First-principles data

Crystal & System & Theory & Remark & Defect level (0/-1) above E$_V$ of a-In$_3$GaZn$_2$O$_8$ [eV] \\
\hline
interstitial O atom in the vicinity of the a-HfO$_2$/a-In$_3$GaZn$_2$O$_8$ interface & 1.0 Å into the amorphous HfO2 from interface 1, bonded to 1 In + 2 O at charge +2, bonded to 1 Hf + 1 In + 1 Zn at charge -2 & HISS & one site in one model; a metastable level in HSE06; the glass itself may hold the carrier; the same calculation in HSE06 missed its lab check & 2.57 \\